Calculated properties

Task: estimate the HSEsol result for the (100) surface plane of Pt3Pd7 intermetallic [C2/m, monoclinic] (20.6 Å thick film).
Answer: calculated band gap 0.0 eV

Q: What does HSE give for an In substitutional on Pd (In_Pd) (site 2 of 3) in Zr3Pd4 intermetallic [R-3, rhombohedral] (substituted fraction x = 1/16)?
A: The density of states within about 0.4 eV of the Fermi level is 0.538 states/eV per atom.

Q: What does r²SCAN+SOC give for Si1 Te4 Tl2 Zn1 [I-42m, tetragonal] (remark: doubtful: it includes the strain energy of another functional's geometry)?
A: The formation energy is -0.3 eV per atom.

Q: What does GGA-PBEsol give for Sn substituting for Ga in HfZr2Ga2 [P4/mbm] (1 in 12)?
A: The substitution energy is 0.1 eV.

Q: What does HSE give for SrNiF6 (strontium nickel fluoride) [R-3m, rhombohedral]?
A: The calculated band gap is 4.1 eV.

Q: What does SevenNet-l3i5+D3(BJ) (machine-learned potential) give for a neutral O vacancy (V_O) (next to 2 Cd and 4 Mg) in ordered Mg0.5Cd0.5O [Pmmn, orthorhombic] (32-atom simulation cell, with respect to the elemental phases)?
A: The formation energy is 4.4 eV.

Task: estimate the GGA-PBEsol result for the (11-20) surface plane of C2 Cr4 P1 Zn1 [P-6m2, hexagonal] (4.3 Å thick film).
Answer: mean distance to the nearest neighbour 2.016 Å, distance between the film's outermost nuclei 3.568 Å and shortest distance between two atoms 1.870 Å

Q: What does r²SCAN give for neutral H at an interstitial site (H_i) in Sr3PbTe4 (strontium lead telluride) [Pmmm, orthorhombic] (supercell size: 32 atoms)?
A: The largest shift of a host atom is 0.198 Å.

Q: What does PET-OMat-S (machine-learned potential) give for neutral Xe at an interstitial site (Xe_i) in Sr4AuZn3 intermetallic [Pmm2, orthorhombic] (32-atom simulation cell, with respect to the elemental phases)?
A: The formation energy is 2.4 eV.

Q: What does r²SCAN give for Cl4 F1 In2 V1 [P4/mmm, tetragonal]?
A: The density of states within about 0.4 eV of the Fermi level is 0.352 states/eV per atom, the spin polarisation near the Fermi level is 94.14 % and the largest spin moment on one atom is 1.968 μB.

Task: estimate the r²SCAN result for the (110) surface plane of Cs2NaTiCl6 (cesium sodium titanium chloride) [Fm-3m, cubic] (10.9 Å thick film).
Answer: largest spin moment on one atom 0.882 μB

Q: What does r²SCAN give for a vanadium substitutional on Te in Na2 O6 Si1 Te1 [R3, rhombohedral] (substituted fraction x = 1/4)?
A: The net spin moment of the cell is 1 μB and the largest spin moment on one atom is 0.162 μB.